Computed values

Calculations on CH<sub>2</sub>C(C)CH<sub>2</sub> adsorbate on the silicon-terminated (112) face of tetragonal-phase MoSi<sub>2</sub> with optB88-vdW//rev-vdW-DF2 (remark: the same calculation in rev-vdW-DF2 missed its lab check) yield a ΔE<sub>form</sub> (ref. CH<sub>4</sub>(g) and H<sub>2</sub>(g)) of 3.75 eV.
Calculations on the reaction cyclo[C(CH2CH3)CH2CH2CHCH]* → EtCpH* + H* on Si-terminated NiSi2(111) (EtCpH: 1-ethylcyclopentadiene) with harmonic transition-state theory on rev-vdW-DF2 (remark: this method missed its lab check on barriers; the barrier may be too low, as DFT didn't follow the whole path) yield a 200 °C forward rate constant, log10(k/s⁻¹) of 1.7, a 300 °C forward rate constant, log10(k/s⁻¹) of 3.6, a 400 °C forward rate constant, log10(k/s⁻¹) of 5.0 and a log10(k<sub>rev</sub>/s⁻¹) at 300 °C, per site at unit coverages of 5.5.
With scalar-relativistic PBE0, we obtain for the K + Pd system (two neutral atoms in free space) (lowest state identified, atoms colliding head-on, vs. initial relative kinetic energy) (remark: not checked against measurements) a closest-approach distance at 1000 eV of 0.580 Å and a closest-approach distance at 3000 eV of 0.3952 Å.
With r2SCAN+rVV10//rev-vdW-DF2, we obtain for SiF<sub>4</sub>(ads) on PtSi(011) (b < a < c setting) with outermost Si layer (remark: the same calculation in rev-vdW-DF2 missed its lab check on binding energies) an adsorption Gibbs free energy ΔG<sub>ads</sub>(T, p) at T = 200 °C and p = 10 Pa, harmonic approximation of 0.80 eV, an adsorption Gibbs free energy ΔG<sub>ads</sub>(T, p) at T = 300 °C and p = 10 Pa, harmonic approximation of 1.01 eV and an adsorption Gibbs free energy ΔG<sub>ads</sub>(T, p) at T = 400 °C and p = 10 Pa, harmonic approximation of 1.21 eV.
With RPBE + dilute-defect thermodynamics with r2SCAN vibrations, we obtain for Zr on Al's site in ZrAl [Cmcm] (remark: not checked against measurements) a log10 of the equilibrium defect concentration per lattice site at 400 °C in the stoichiometric crystal of -8.8, a log10 of the equilibrium defect concentration per lattice site at 400 °C with 0.2 at.% excess Al of -14.9 and a log10 of the equilibrium defect concentration per lattice site at 400 °C with 0.2 at.% excess Zr of -2.7.
Calculations on the gas-phase ligand exchange Rh(CH2CHCHCH2)Cp + AlH3 → RhH(CH2CHCHCH2) + AlH2Cp with ωB97X-D3(BJ) yield a R_Rh–C (reacting bond in reactant 1) of 2.20 Å, a Mayer's bond order for the reacting rhodium-carbon bond in the first-listed reactant of 1.89, a Hirshfeld stockholder charge of the first reactant's rhodium atom of 0.34 e, a reacting Al-H bond distance in reactant 2 of 1.59 Å, a MBO of the reacting Al–H bond in reactant 2 of 0.95 and a Hirshfeld partial charge on the Al atom of the second reactant of 0.49 e.
With transition-state theory on ωB97M-V//r2SCAN+rVV10 with a CCSD(T) cluster correction, we obtain for the etch step (*O)SiF3 + HF(g) + HF(g) → *OH + HF(g) + SiF4(g) (HF breaking the last Si-O back bond, with a second HF as the proton's relay; once the site has reacted with 2 HF) on OH-terminated a-SiO<sub>2</sub>, 4.1 OH/nm² (initial bond lengths at one Si site: Si–F 1.57, 1.57, 1.57 Å, Si–O 1.59 Å, cell area 1.45 nm²) (remark: r2SCAN+rVV10 missed its lab check on barriers; a higher saddle may lie on the way; a lower path may exist; one patch of a glass that a learned potential made; one site of one small amorphous model; the surface is metastable, as it has a lower form) a log10 k<sub>ads</sub>→TS (s⁻¹) at 25 °C, adsorbed state as reactant of -12.2, a log10 k<sub>ads</sub>→TS (s⁻¹) at 250 °C, adsorbed state as reactant of -2.0 and a log10 k<sub>ads</sub>→TS (s⁻¹) at 600 °C, adsorbed state as reactant of 3.4.
Calculations on the reaction O-H* + Hf(OtBu)4 → O-Hf(OtBu)3* + tBuOH (Hf(OtBu)4 = tetrakis(tert-butoxo)hafnium) at a full inhibitor layer of bis(dimethylamino)dimethylsilane (bound by SiMe2(NMe2)2 + H* → SiC4H12N* + C2H7N; 1.7 per nm²), less one molecule per cell, on amorphous HfO2 with 6.7 OH per nm² (1.19 nm² cell, gas at 10 Pa) with transition-state theory on rev-vdW-DF2//r2SCAN+rVV10 (remark: not checked against measurements; crowded by its periodic images; one patch of a glass that a learned potential made; with estimated vibrations) yield an Arrhenius parameter E<sub>a</sub> for the rate constant from the adsorbed state at 250 °C of 0.45 eV and a log10(k/s⁻¹) from the adsorbed state at 250 °C of 5.2.
Calculations on an H atom (of a hydroxyl; nearest O at 0.971 and 2.15 Å; its O has Zn at 2.03 Å (which has 4 O), Zn at 2.11 Å (4 O), Zn at 2.12 Å (4 O)) at interstitial H (charge +1; as a hydroxyl; nearest metals Zn at 2.5 Å, Zn at 2.6 Å, Zn at 2.6 Å, In at 2.7 Å and In at 3.2 Å) in underdense amorphous InGaZnO<sub>4</sub> of density 5.24 g/cm³ with LAK on r2SCAN geometries (remark: such values missed their lab check, which had only other elements; a learned potential made the glass; includes a lasting rearrangement of the glass) yield a ²H quadrupolar coupling constant (C_Q) of 0.282 MHz and a quadrupole asymmetry parameter η of 0.03.
With LAK on r2SCAN geometries, we obtain for a Ga atom (neighbours O at 1.81, 1.84 and 1.85 Å; H at 1.74 Å; nearest metal In at 3.04 Å; 1.74 Å from the defect) at an O vacancy holding one H (charge +1; as H on metal; the missing O was bonded to 1 In and 2 Ga; nearest metals Ga at 1.9 Å, In at 2.0 Å, Ga at 2.9 Å, In at 3.1 Å and Zn at 3.3 Å) in amorphous In-Ga-Zn-O (In:Ga:Zn = 1:2:1) (remark: such values missed their lab check; a learned potential made the glass; includes a lasting rearrangement of the glass) a gallium-71 quadrupolar coupling C_Q of 28.8 MHz and a quadrupole asymmetry parameter η of 0.51.
With r2SCAN meta-GGA, we obtain for S substituting for Si at the coincidence interface of C54 TiSi2(001) with bcc Ta(110) (one solute atom per 1.18 nm², matched at 6:15 surface cells, rotated by 10.7°, Ta strained by 1.6% and 0.2%, with a the shortest axis and c the longest) (remark: this method missed its lab check; an idealized interface, with no sites tried inside the Ta; the conductor would break within itself first) a ΔW<sub>sep</sub> per solute atom (Rice-Wang), solute on the Ta fracture surface, negative for embrittlement of -1.68 eV and a change in work of separation per unit area (solute on the Ta fracture surface) of -0.23 J m-2.
With transition-state theory on ωB97M(2)//PBE0-D3(BJ), we obtain for the gas-phase reaction Ga(NMe2)3 + H2S → Ga(NMe2)2(SH) + HNMe2 (remark: not checked against measurements; the reactants first form a complex; the barrier from the reactants' complex may be much higher) a lg(k′/s⁻¹) at 200 °C and 100 Pa coreactant partial pressure, pseudo-first-order of 2.0, a lg(k′/s⁻¹) at 300 °C and 100 Pa coreactant partial pressure, pseudo-first-order of 2.1 and a lg(k′/s⁻¹) at 400 °C and 100 Pa coreactant partial pressure, pseudo-first-order of 2.1.
Calculations on the reaction O-H* + RuCp2 → O-Ru(C5H5)* + CpH (first ligand exchange) on α-Al<sub>2</sub>O<sub>3</sub>(0001), hydroxylated, 15.3 bridging OH groups/nm² (1.37 nm² supercell) with transition-state theory on rev-vdW-DF2//r2SCAN+rVV10 (remark: r2SCAN+rVV10 missed its lab check on barriers; a lower path may exist) yield a log10 k<sub>ads</sub>→TS (k in s⁻¹) at 100 °C of -31.5, a log10 k<sub>ads</sub>→TS (k in s⁻¹) at 200 °C of -22.1, a log10 k<sub>ads</sub>→TS (k in s⁻¹) at 300 °C of -16.0 and a log10 k<sub>ads</sub>→TS (k in s⁻¹) at 400 °C of -11.7.
With ωB97M-V//ωB97X-D3(BJ), we obtain for the gas-phase dissociation IrO2Br⁻ → IrO2 + Br⁻ (remark: not checked against measurements) a dissociation energy (T = 0 K) of 2.30 eV.
Calculations on the aqueous cleavage of the Si-N bond of Si(NH2)2(OH)-NHSiH3 (a cluster model of silicon nitride) by HCl (3 further explicit waters, etchant at 1 mol/L, its parts already together, an alternative to the lowest path found, associative path) with DLPNO-CCSD(T)/CBS//B3LYP-D4 plus ωB97M-V/SMD solvation (remark: this method missed its lab check; ωB97M-V's Si-N barriers are far below those from measured etch rates) yield a largest free energy barrier at 25 °C measured from the reactants or any preceding minimum of 111.6 kJ mol⁻¹.
With DFT-LDA, we obtain for wurtzite GaN in which Mg replaces 8.33% of the cations and O replaces 8.33% of the anions (zero stress, one Ga<sub>44</sub>Mg<sub>4</sub>N<sub>44</sub>O<sub>4</sub> special quasirandom structure (SQS), single-domain) (remark: not checked against measurements) an e33 of 0.91 C m⁻², an e31 of -0.50 C m⁻², an e15 of -0.34 C m⁻² and an effective e<sub>31</sub> of a clamped film of -0.75 C m⁻².
Calculations on monoclinic (P21/c) Hf0.5Zr0.5O2 with La on 6.25% of the cation sites and F on 3.12% of the anion sites (stress-free, one quasi-random Hf15Zr15La2O62F2 cell) with r2SCAN+rVV10 (remark: not checked against measurements) yield a short lattice constant of the pseudocubic cell of 5.166 Å, a middle pseudocubic lattice parameter of 5.235 Å and a longest edge of the pseudocubic cell of 5.317 Å.
Calculations on the gas-phase dissociation AlMe3(OMe2) → AlMe3 + Me2O with PBE0-D3(BJ)//ωB97X-D3(BJ) (remark: not checked against measurements) yield a D_0 of 0.79 eV.
With PBE0-D3(BJ) on r2SCAN+rVV10 geometries, we obtain for the reaction P-O + HCl → P-Cl + H-O of one molecule with one P-O bond in glassy phosphosilicate network of composition Si<sub>32</sub>P<sub>4</sub>O<sub>74</sub> with 0.125 P atoms per Si (local geometry of one site picked for a low-energy final state: 1.58 Å bond from the attacked P (4 O ligands) to the leaving O (bound to 1 P and 1 Si, 143° apart)) (remark: barely checked against measurements; the glass is a bond-switching model; probably about 0.2 eV too low, to judge by coupled cluster on molecules) a TS energy (relative to the isolated molecule and bare glass) of 2.75 eV and an E<sub>TS</sub> − E(lowest state of the molecule beside the bond) of 2.83 eV.
Calculations on BH adsorbed on O-precovered Mo(110) with 8.0 O atoms per nm² (supercell area of 1.12 nm²) with RPBE//rev-vdW-DF2 (remark: the same calculation in rev-vdW-DF2 missed its lab check on clean surfaces) yield a ΔE<sub>form</sub> (ref. BH<sub>3</sub>(g) and H<sub>2</sub>(g)) of -0.83 eV and a shift in adsorption energy vs. the clean surface (positive if weaker) of 0.53 eV.
Calculations on the reaction Mg(Me2amd)* + Cl* → Mg vacancy + MgCl(Me2amd)(g) (Me2amd = N,N'-dimethylacetamidinate) at a top Mg atom (originally bonded to 5 Cl) on (10-14) surface of MgCl<sub>2</sub> (1.56 nm² supercell) with HSE06-D3(BJ)//r2SCAN+rVV10 (remark: not checked against measurements) yield an etch product desorption energy of 3.17 eV.
Calculations on O<sub>2</sub>(ad) → 2 O(ad) on Rh(111) (EtCp precoverage: 1.9 nm⁻²) (supercell area of 1.57 nm²) with rev-vdW-DF2 (remark: this method missed its lab check on clean surfaces' barriers; the clean surface's value is doubtful; the clean surface's cell may differ in width) yield a ΔE<sub>TS</sub> relative to the clean surface (gas-phase reference for both) of -0.29 eV.
With PW6B95-D3(BJ)//ωB97X-D3(BJ), we obtain for the product complex of the gas-phase reaction Al(CH3CH(CH3)O)(CH3)2 + SiF(OH)(OSiH3)2 → Al(OSiF(OSiH3)2)(CH3)2 + CH3CH(CH3)OH (singlet; second reactant: a molecular model of a silanol beside a fluoride; surface modeled: silica) (remark: not checked against measurements) an enthalpy at 298 K with respect to the infinitely separated reactants of -146.8 kJ mol⁻¹.
Calculations on the reactant complex of the gas-phase ligand exchange Ti(CH3)2Cp2 + AlH3 → TiH(CH3)Cp2 + AlH2(CH3) (singlet state) with r2SCAN-D4//ωB97X-D3(BJ) (remark: not checked against measurements) yield an enthalpy at 298 K with respect to the infinitely separated reactants of -55.7 kJ mol⁻¹.